HSEsol gives ordered NaMg1.5Zn1.5Be2ScSe7 [Pm, #6] a calculated bandgap energy of 2.20 eV.